With r²SCAN, we obtain for Be4FeSn (No. 216) a density of 5.886 g/cc, a nearest-neighbor distance averaged over all atoms of 2.290 Å, a cell parameter a of 6.194 Å and an average of the 16 shortest interatomic distances from the Sn site of 2.600 Å. Calculations on ordered Cs0.5K0.5CuC2 (No. 123) with r²SCAN yield a density of 2.784 g/cc, a nearest-neighbor distance averaged over all atoms of 1.908 Å, a cell parameter a of 4.590 Å, a unit-cell edge length c of 19.65 Å and an average of the 8 shortest interatomic distances from the Cs site of 3.305 Å. Calculations on Sc2Ge2O7 (C2/c) with r²SCAN yield a density of 4.181 g/cc, a nearest-neighbor distance averaged over all atoms of 1.808 Å, a cell parameter a of 6.576 Å, a b lattice parameter of 8.721 Å, a unit-cell edge length c of 9.854 Å and a β (conventional cell) of 102.6 deg. With GGA-PBEsol, we obtain for ScHfMn4 (No. 123) a density of 9.007 g/cc, a nearest-neighbor distance averaged over all atoms of 2.459 Å, a cell parameter a of 2.818 Å, a unit-cell edge length c of 10.29 Å and an average of the 14 shortest interatomic distances from the Hf site of 2.867 Å.